Computed values

1. SF6 adsorbed on fluorinated monoclinic HfO2(001), with 7.6 bridging F per nm², coverage 0.95 per nm², intact: rev-vdW-DF2//r2SCAN+rVV10 (remark: not checked against measurements; one of several forms of this termination; the surface is metastable, as it has a lower form) E_slab+ads − E_slab − E_ads,free -0.25 eV
2. SiCl₂OH_ads → SiClOH_ads + Cl_ads on silicon-terminated tetragonal WSi₂(112): harmonic transition-state theory on RPBE//rev-vdW-DF2 (remark: the saddle is mainly another motion than the bond's breaking) log₁₀ of the forward rate constant kf (s⁻¹) at 200 °C 9.7, log₁₀ of the forward rate constant kf (s⁻¹) at 300 °C 10.2, log₁₀ of the forward rate constant kf (s⁻¹) at 400 °C 10.6, log10(k_rev/s⁻¹) at 300 °C, per site at unit coverages 5.7
3. neutral C atom interacting with a neutral Lu atom in vacuum, lowest electronic state found, positive when Lu carries the partial positive charge: scalar-relativistic r2SCAN dipole moment at R = 1.1 Å 2.39 D, dipole moment at R = 1.2 Å 1.93 D, dipole moment at R = 1.3 Å 2.93 D, dipole moment at R = 1.4 Å 3.46 D, dipole moment at R = 1.5 Å 4.01 D, dipole moment at R = 1.6 Å 4.64 D
4. polar orthorhombic (Pca21) ZrO2 with Al on 3.12% of the cation sites, Sc on 3.12% of the cation sites and compensating vacancies on 1.56% of the O sites, stress-free, one quasi-random Zr30AlScO63 cell, single domain, axis 1 the long one and 3 along the polarization as counted from fluorite: r²SCAN (remark: not checked against measurements) e33 -1.32 C/m2, e31 -1.83 C/m2, e32 -1.78 C/m2, e15 -0.30 C/m2, e24 0.82 C/m2
5. gas-phase dissociative electron attachment e⁻ + Ru(NMe2) → Ru + NMe2⁻: PBE0-D3(BJ)//ωB97X-D3(BJ) (remark: not checked against measurements; an atom's spin-orbit lowering may be too small) thermochemical threshold Eth(0 K) 1.79 eV
6. the gas-phase oxidative addition Pt(CH3)2(cod) + SiH4 → PtH(SiH3)(CH3)2(cod), cod: 1,5-cyclooctadiene: r2SCAN-D4//ωB97X-D3(BJ) (remark: the same calculation in ωB97M-V missed its lab check on activation energies) activation enthalpy ΔH‡ at 298 K for the singlet pathway from isolated reactants 57.0 kJ/mol
7. amorphous organosilicate dielectric (SiCOH) containing one -CH3 group per silicon atom (simulated as Si₂₂C₂₂O₃₃H₆₆), reaction Si-CH3 + H2 → Si-H + CH4 of one molecule with one Si-CH3 bond, for one representative 1.84 Å Si–C bond, attacked Si coordinated by 3 O and 1 C, leaving C by 3 H and 1 Si, at 110°, 111° and 113° to the breaking bond: r2SCAN+rVV10 (remark: this method missed its lab check on reaction energies; the glass is a bond-switching model) ΔGr (byproduct removed to the gas phase, T = 25 °C, pi = 1 bar for every gas) 0.08 eV, ΔGr (byproduct removed to the gas phase, T = 400 °C, pi = 1 bar for every gas) 0.05 eV, ΔGr (byproduct removed to the gas phase, T = 900 °C, pi = 1 bar for every gas) 0.06 eV
8. H-covered Ge0.875Sn0.125(001)-2×1, strained to the lattice of Ge (−1.9%), reaction H* + H* → H2(g) (recombinative desorption) at neighbouring atoms of two dimers in one row (Ge-H and Ge-H), 2.56 nm² cell: transition-state theory on RPBE//r2SCAN+rVV10 (remark: r2SCAN+rVV10 missed its lab check on barriers; one random arrangement of the alloy) log10 of k in 1/s for the activated step at a temperature of 300 °C 3.6, log10 of k in 1/s for the activated step at a temperature of 400 °C 5.0, log10 of k in 1/s for the activated step at a temperature of 500 °C 6.1
9. bixbyite indium oxide (Ia3̄), V(O)-Hᵢ complex, total magnetic moment 1 μB for q = +2 and 0 μB for q = +1, metastable configuration at q = +1: HISS (remark: one charge is never the lowest (negative U); the pair isn't bound at some charges; the host also self-traps holes; such barriers missed their lab check, and real ones can be far lower) height of the crossing point above the initial-state minimum in the configuration coordinate diagram, hole capture at q = +1 1.27 eV
10. amorphous SiO2 with 4.1 OH per nm², MoO2Cl2 adsorbed on a full inhibitor layer of pinacolborane (bound by HBpin + H* → BC6H12O2* + H2; 2.8 per nm²), less one molecule per cell,, 1.45 nm² cell, gas at 10 Pa: transition-state theory on optB88-vdW//r2SCAN+rVV10 (remark: not checked against measurements; one patch of a glass that a learned potential made; the slab has a lower form; with estimated vibrations) log₁₀ of the equilibrium fractional surface coverage of the undissociated molecule at 400 °C, reactions excluded -7.5
11. layered hexagonal (held flat) AlN with Mg on 16.7% of the cation sites and Ti on 16.7% of the cation sites, stress-free, one quasi-random Al32Mg8Ti8N48 cell: HSE06 on r2SCAN+rVV10 geometries (remark: this method missed its lab check) theoretical bandgap (counting any defect levels) 1.7 eV
12. C2H4 adsorbed on Si0.5Ge0.5(100)-(2×1), with one Cl on each dimer atom, coverage 0.82 per nm², intact: RPBE-D3//r2SCAN+rVV10 (remark: not checked against measurements; one random arrangement of the alloy; at best metastable, as a reacted form is lower in r2SCAN+rVV10) E_slab+ads − E_slab − E_ads,free -0.17 eV
13. reaction Ir(acac)(CO)* → Ir(CO)* + acac* on Al/Ir-terminated IrAl(110), acac: acetylacetonate: optB88-vdW//rev-vdW-DF2 (remark: the same calculation in rev-vdW-DF2 missed its lab check; the barrier may be far too high, as the path may not begin at the reactant's lowest pose) transition-state energy relative to the adsorbed reactant 0.71 eV
14. a-InGaZnO₄ at a low density of 5.24 g/cm³, O atom (bonded to 2 In and 1 Zn; to 2 In and 2 Zn without the defect; 1.92 Å from the defect) at interstitial H (charge +1; as a hydroxyl; nearest metals Zn at 2.6 Å, Zn at 2.6 Å, In at 2.8 Å, In at 2.9 Å and Ga at 3.2 Å): LAK on r2SCAN geometries (remark: such values missed their lab check; a learned potential made the glass) C_Q (e²qQ/h) of ¹⁷O 2.52 MHz
15. hydroxylated monoclinic ZrO2(-111), with 4.5 bridging OH per nm², inhibitor layer of butanethiol (bound by BuSH + OH* → C4H9S* + H2O), 1.33 nm² cell: HSE06-D3(BJ)//r2SCAN+rVV10 (remark: r2SCAN+rVV10 missed its lab check on layers' densities and losses) full-layer coverage, until sites run out or further molecules gain over 0.6 eV less than the first 3.0 molecules per nm²
16. CaNi₂Si₂ (I4/mmm), r2SCAN-relaxed structure: PBEsol + Boltzmann transport with a constant mean free path (remark: not checked against measurements) orbital contribution to the transverse MR ratio (3-axis avg., B·λ = 100 T·nm) 1.2 %, orbital contribution to the transverse MR ratio (3-axis avg., B·λ = 1000 T·nm) 31 %, orbital contribution to the longitudinal magnetoresistance at Bλ = 100 T nm, averaged over x, y and z 0.62 %, orbital contribution to the longitudinal magnetoresistance at Bλ = 1000 T nm, averaged over x, y and z 16 %
17. the aqueous equilibrium [Zn(SO4)(H2O)5] + SO4²⁻ ⇌ [Zn(SO4)2(H2O)4]²⁻ + H2O, ligand, in any protonation state: sulfate: ωB97M-V/SMD//B3LYP-D4 with 12 explicit outer waters (remark: this method missed its lab check; the method's mean absolute error on like measurements is 1.8 log units) log K for binding at 25 °C 1.5, standard Gibbs free energy of reaction at 25 °C -8.8 kJ/mol
18. bare Cu(111) slab, reaction Si2Cl6 → Si(SiCl3)Cl2* + Cl*, in-plane cell area 0.88 nm²: rev-vdW-DF2//r2SCAN+rVV10 (remark: r2SCAN+rVV10 missed its lab check on barriers; a lower, reacted state exists) activation barrier relative to the adsorbed state 0.75 eV
19. wurtzite-type ZnO with magnesium substituted on 25% of the cation sites, zero stress, single Zn₃₆Mg₁₂O₄₈ SQS, lowest-energy unconstrained switching path found, 48 f.u. reversed: r2SCAN+rVV10 volume per cation site (TS) 23.85 Å^3, (c/a)_TS 1.585, theoretical bandgap (at the transition state) 1.9 eV
20. cyclo[CH2CH2CH2CH2CH2] adsorbed on Ru(10-15): rev-vdW-DF2 minimum bond length from adsorbed-species hydrogen to surface ruthenium 2.00 angstrom, length of the C–H bond in the adsorbed state 1.15 angstrom, max. C-C bond length (adsorbate) 1.55 angstrom
21. 3-atom Ru cluster on clean beta-phase Si₃N₄(0001), most favorable adsorption geometry found, cluster unreacted with the surface: r2SCAN+rVV10 (remark: this method missed its lab check; the surface is metastable, as it has a lower form) energy per atom to break the cluster up completely into isolated adatoms on the surface 0.35 eV, E_detach (one atom to an isolated adatom) 0.88 eV, E_form per atom (vs. bulk metal) 1.00 eV, binding energy per atom relative to free atoms (positive = bound) 5.67 eV
22. ZrO₂ with the monoclinic P21/c structure and dual cation substitution by La (6.25%) and Nb (6.25%), Zr₂₈La₂Nb₂O₆₄ SQS supercell, one configuration, matched to the polar phase's (001) plane at -2% biaxial strain, own lowest-energy orientation: r2SCAN+rVV10 effective CN of La 6.5, mean bond length around La 2.339 angstrom, effective CN of Zr 6.5, mean bond length around Zr 2.123 angstrom, effective CN of Nb 5.9, mean bond length around Nb 2.010 angstrom
23. As-substituted SnO₂ (P42/mnm, Sn-site dopant fraction x = 6.25%, N_As = 1.7×10²¹ cm⁻³), periodic arrangement of neutral dopant atoms, cell size and shape as in the undoped r2SCAN bulk: r²SCAN (remark: not checked against measurements) change in the Fermi level's height above the CBM on including SOC (rigid bands of the undoped host filled with as many electrons) -0.001 eV
24. gaseous LaCp3, name: tris(cyclopentadienyl)lanthanum: ωB97M-V//ωB97X-D3(BJ) E(cation//cation) − E(cation//neutral) -0.17 eV, E(anion, optimized) − E(anion, neutral geometry) -0.10 eV